Computed values

AgIn3Sb2Te2 [P-4m2, No. 115]
functional: r²SCAN+rVV10
κ-weighted median phonon MFP (r2SCAN, BTE, 300 K): 37.8 nm
fractional four-phonon contribution to the inverse lifetime of heat-carrying phonons at 300 K from Boltzmann transport theory at the r2SCAN level: 30.0 %

BaSc2Bi2O [P4/mmm, No. 123]
functional: r²SCAN+rVV10
κ-weighted median phonon MFP (r2SCAN, BTE, 300 K): 8.2 nm
fractional four-phonon contribution to the inverse lifetime of heat-carrying phonons at 300 K from Boltzmann transport theory at the r2SCAN level: 11.9 %